First-principles data

Crystal, Symmetry, Theory, Remark, Energy of formation [eV per atom]
SrCdF₄, I4₁/a, SevenNet-l3i5 (machine-learned potential), -, -3.10
Li₄CuBr₅, R3m, AM05, doubtful: it includes the strain energy of another functional's geometry, -1.32
K2CaI4, I4/mmm, TPSS, -, -1.64
Rb₂GeClBr₃, Immm, PBEsol, -, -1.43
CoInAl₂, Cmcm, r²SCAN, -, -0.16
WTa2S2Se4, Cm, rev-vdW-DF2, -, -0.87
V₂RhAuNi₈, P-4m2, r²SCAN, doubtful: it includes the strain energy of another functional's geometry, -0.07
Fe5CoNi4, Cmmm, SevenNet-l3i5 (machine-learned potential), -, -0.08
W₃MoS₈, P-6m2, SG4, doubtful: it includes the strain energy of another functional's geometry, -0.89
Gd₂MoO₆, I-42m, PBEsol, -, -2.95
Ga₃SbSe₂Te₄, Pm, MACE-MPA-0+D3(BJ) (machine-learned potential), doubtful: it relaxed to a cell whose proportions differ from the given one's by over 8%, -0.27
FeTi2Ge2, P4/mbm, r²SCAN, doubtful, -0.49